When Ag substituting for Ru in RuNiCu in P3m1 (1 in 9) is calculated with optB86b-vdW (remark: doubtful: it includes the strain energy of another functional's geometry), the substitution energy E$_{sub}$ is 0.55 eV.
When Pt substituting for Rh in TaRh2Zn in I4/mmm (1 in 16) is calculated with hybrid DFT (HSE06), the substitution energy E$_{sub}$ is 0.04 eV.
We ran TM on germanium-site lead (PbGe) in Ge1 Sc2 Se4 in I4$_1$/amd, No. 141 (1/4 substitution) (remark: doubtful: it includes the strain energy of another functional's geometry) and found that its substitution energy E$_{sub}$ is -0.47 eV.
We ran hybrid DFT (HSE06) on Zn substituting for Pb in rock-salt PbSe in Fm-3m (1 in 16) (remark: doubtful: it includes the strain energy of another functional's geometry) and found that its substitution energy E$_{sub}$ is 0.27 eV.
When hafnium-site cobalt (CoHf) (10-fold site) in Hf3 Te2 in I4/mmm, No. 139 (1/15 substitution) is calculated with MS0 (remark: doubtful: it includes the strain energy of another functional's geometry), the substitution energy E$_{sub}$ is 0.38 eV.
When tellurium-site bismuth (BiTe) in Mo2 Re1 S5 Te1 in Cm, No. 8 (1/4 substitution) is calculated with PET-OMat-S (machine-learned potential) (remark: doubtful: it includes the strain energy of another functional's geometry), the substitution energy E$_{sub}$ is 0.17 eV.
We ran PET-OMat-S (machine-learned potential) on nickel-site platinum (PtNi) in B2 Cr2 Ni1 in Immm, No. 71 (1/7 substitution) and found that its substitution energy E$_{sub}$ is 1.21 eV.
When palladium-site silver (AgPd) (site 3 of 3) in Fe1 Pd3 in C2/m, No. 12 (1/24 substitution) is calculated with PET-OMat-S (machine-learned potential), the substitution energy E$_{sub}$ is 0.40 eV.
When bismuth-site arsenic (AsBi) (8-fold site) in Bi3 Cu1 Hf2 in P$\bar{4}$m2, No. 115 (1/12 substitution) is calculated with DFT (PBEsol), the substitution energy E$_{sub}$ is -0.84 eV.
When Pb substituting for Bi in Ba4ScBi3O12 in Im-3m (1 in 6) is calculated with DFT (PBEsol), the substitution energy E$_{sub}$ is 0.37 eV.
When molybdenum-site cadmium (CdMo) in C11b MoGe$_2$ (1/9 substitution) is calculated with hybrid DFT (HSE06), the substitution energy E$_{sub}$ is 3.86 eV.
When Si substituting for In (site 3 of 4) in In3AsSb2 in P-4m2 (1 in 12) is calculated with vdW-DF-cx (remark: doubtful: it includes the strain energy of another functional's geometry), the substitution energy E$_{sub}$ is 0.97 eV.
We ran DFT (PBEsol) on Ga substituting for Al (site 1 of 6) in TaNb3Al12 in P2/m (1 in 24) and found that its substitution energy E$_{sub}$ is 0.00 eV.
We ran hybrid DFT (HSE06) on iron-site cobalt (CoFe) (4-fold site) in Cl1 Fe2 H3 O3 in R$\bar{3}$m, No. 166 (1/8 substitution) (remark: doubtful: it includes the strain energy of another functional's geometry) and found that its substitution energy E$_{sub}$ is -0.03 eV.
When nickel-site silicon (SiNi) in B2 NiAl in Pm$\bar{3}$m, No. 221 (1/16 substitution) is calculated with DFT-LDA (remark: doubtful: it includes the strain energy of another functional's geometry), the substitution energy E$_{sub}$ is 2.16 eV.
We ran MACE-MPA-0 (machine-learned potential) on hafnium-site zirconium (ZrHf) in ordered Hf$_{0.2}$Ti$_{0.8}$N in I4/mmm, No. 139 (1/5 substitution) and found that its substitution energy E$_{sub}$ is 0.46 eV.
When nickel-site gold (AuNi) (5-fold site) in Ni3 Si3 Y1 in I4/mmm, No. 139 (1/12 substitution) is calculated with DFT-LDA (remark: doubtful: it includes the strain energy of another functional's geometry), the substitution energy E$_{sub}$ is 1.15 eV.
We ran DFT (PBEsol) on niobium-site hafnium (HfNb) in ordered Ta$_{0.8}$Nb$_{0.2}$W in P4/mmm, No. 123 (1/4 substitution) and found that its substitution energy E$_{sub}$ is 0.57 eV.
When Hf substituting for Sc (8-fold site) in Sc4Pt2PdAg in R-3m (1 in 16) is calculated with DFT (r2SCAN), the substitution energy E$_{sub}$ is 0.62 eV.
We ran DFT (r2SCAN) on indium-site magnesium (MgIn) (site 3 of 7) in Al1 In7 P2 Sb6 in Pm, No. 6 (1/14 substitution) and found that its substitution energy E$_{sub}$ is -0.10 eV.
When Si substituting for C (site 2 of 2) in Lu4B3C4 in P2/m (1 in 16) is calculated with DFT (r2SCAN), the substitution energy E$_{sub}$ is 3.37 eV.
We ran DFT (r2SCAN) on tantalum-site hafnium (HfTa) (site 2 of 2) in calciotantite (CaTa$_4$O$_{11}$) (1/8 substitution) and found that its substitution energy E$_{sub}$ is 1.11 eV.
When lithium-site magnesium (MgLi) (site 3 of 3) in Li3 O4 Ta1 in P2/c, No. 13 (1/12 substitution) is calculated with MACE-MPA-0+D3(BJ) (machine-learned potential), the substitution energy E$_{sub}$ is 0.22 eV.
We ran r2SCAN+rVV10 on copper-site lead (PbCu) in Cu2 Ge1 Te4 Zn1 in I$\bar{4}$2m, No. 121 (1/8 substitution) and found that its substitution energy E$_{sub}$ is 1.36 eV.